* orthorhombic CaAu2Ga (Pnma), neutral Ga vacancy (V_{Ga}), Ga-rich: r²SCAN formation energy E_f 1.24 eV
* orthorhombic Ta6Mo5Ni(001) slab (Immm), ISPIN = 1: r²SCAN surface energy per unit area 2.74 J/m²
* Zr5CuIn3 (P-62m), no spin: r²SCAN mass per unit volume 7.44 g/cm^3, cohesive energy of the solid 4.73 eV per atom, density of states at the Fermi energy 0.956 per eV per atom
* rhombohedral Y3Zr5N8 (R-3m), neutral N vacancy (V_{N}): r²SCAN change in total cell magnetization due to one vacancy 0.00 Bohr magnetons
* Cu2BeSnTe4 (I-4): HSE06 theoretical bandgap energy 0.75 eV
* orthorhombic YAlGeO5 (Pbam): r²SCAN magnetic moment 0.00 μB per atom
* tetragonal Mg2Ga4Ge (I4/mmm): r2SCAN+rVV10 magnetic moment 0.00 μB per atom
* orthorhombic Sn4Se3S(010) slab (Pmn2_1): r²SCAN surface energy per unit area 0.07 J/m²
* V2Mo2O11 (C2/c): r2SCAN+U elastic shear modulus 7 GPa, tensile modulus 18 GPa
* orthorhombic BaYCuSe3(131) slab (Cmcm): r²SCAN surface energy per unit area 0.59 J/m²
* tetragonal Sc5Te4 (I4/m), ISPIN = 1: r2SCAN+rVV10 formation energy per atom -1.15 eV per atom
* orthorhombic Ni4B3(302) slab, ISPIN = 1: PBEsol surface energy per unit area 2.65 J/m²
* tetragonal CuCd2GaTe4 (I-42m): DD-r2SCANH with spin-orbit coupling DD-r2SCANH minimum direct gap minus fundamental gap 0.00 eV
* monoclinic Ti2VO5(10-1) slab (C2/c): r²SCAN VBM depth below vacuum 4.53 eV
* rhombohedral Li2ZrWO6(10-14) slab (R3): r²SCAN (remark: with the H2O split) cation-site H2O adsorption energy -2.07 eV, relative energy of adsorption ΔE_ad(H2O) − ΔE_ad(NH3) at a surface metal or metalloid ion -0.33 eV
* tetragonal ThCr2Si2C(102) slab (P4/mmm), ISPIN = 1: LDA vacuum work function 4.18 eV
* rhombohedral Ta8Ir (R-3): r²SCAN K_0 222 GPa
* cubic CaCu3Ru4O12(100) slab (Im-3): PBEsol surface energy per unit area 1.31 J/m²
* tetragonal BaSrZr2O6 (P4/mmm): an optimally tuned hybrid (PBE-based) tuned fraction of short-range exact exchange 25.5 %, quadratic spread of the Wannier function used to tune the functional 1.53 Å²
* rhombohedral HgGa4As4Se (R3m): the study of doping limits (r2SCAN+rVV10, against HSE06's band edges) n-type Fermi-level pinning position below the conduction band edge 0.05 eV, p-type Fermi-level pinning energy above the valence-band maximum 0.54 eV
* monoclinic HfTi7Si8O28 (C2): r2SCAN+U mass per unit volume 3.98 g/cm^3, energy above the lowest-energy combination of other phases 28 meV atom⁻¹
* hexagonal Ba3InRu2O9 (P6_3/mmc): r²SCAN mass per unit volume 6.85 g/cm^3, energy above the lowest-energy combination of other phases -2 meV atom⁻¹, cohesive energy of the solid 5.27 eV per atom
* hexagonal GaN: r2SCAN+rVV10 mass per unit volume 6.15 g/cm^3, energy above the lowest-energy combination of other phases -690 meV atom⁻¹, cohesive energy of the solid 4.63 eV per atom; vs observed: density = 6.1 g/cm³ (hexagonal, 293 K), cohesive energy = 4.48 eV per atom (printed per chemical bond, four bonds per atom pair)
* trigonal AlSiSe3 (P-31m): DD-r2SCANH with spin-orbit coupling theoretical bandgap energy 2.88 eV
* tetragonal MgCdSe2 (P-4m2): the study of doping limits (r2SCAN+rVV10, against HSE06's band edges) n-type Fermi-level pinning position below the conduction band edge -0.47 eV, p-type Fermi-level pinning energy above the valence-band maximum 0.15 eV, max(n-type doping limit below CBM, p-type doping limit above VBM) 0.15 eV
* eta-Hf3N2 (R-3m), (01-15) surface: r²SCAN ΔE_H* (r2SCAN) -1.48 eV, ΔE_N* (r2SCAN) -3.30 eV, r2SCAN adsorption energy of H relative to that of N 1.816 eV
* Ti3Rh5 (Pbam), neutral Rh vacancy: r²SCAN change in total cell magnetization due to one vacancy 0.00 Bohr magnetons
* hexagonal Rh7B3 (P6_3mc), O interstitial (O_{i}): r²SCAN binding energy (BE) of one additional O atom -0.19 eV, volume change on inserting one O atom 12.1 Å3, difference in total cell magnetic moment (with minus without one interstitial O atom) 0.00 Bohr magnetons
* L12 TaRh3 (Pm-3m), (110) surface: PBEsol vacuum work function 4.40 eV
* rhombohedral Tl2BaSe2 (R-3m): r2SCAN+rVV10 E_f(V_Se) at the surface 3.87 eV
* tetragonal TaPd5Be4 (P4/mmm): r²SCAN magnetic moment 0.00 μB per atom
* orthorhombic Fe2Zn (Fmmm): r²SCAN mean atomic volume 12.4 Å^3/atom